Formula  Space group  System  Functional  Result
BeB₂S₄  I4̄, tetragonal  -  r2SCAN+rVV10  crystallographic density Dx 2.69 g/cm^3; E_compound − E_competing phases 3 meV atom⁻¹; atomisation energy per atom 4.79 eV per atom
AgSi2P3  Cmc21  (110) surface  r2SCAN+rVV10  IP 5.62 eV
Bi₂OI₄  P1̄, triclinic  (100) face  r2SCAN+rVV10  IP 6.46 eV
LiSe  P6₃/mmc, hexagonal  -  r2SCAN+D4  magnetization M 0.00 Bohr magnetons per atom